Computed values

Al1 O6 Pb2 Ta1 (space group Fm-3m) by DFT-r2SCAN -> hole effective mass (harmonic mean over directions) 0.464 mₑ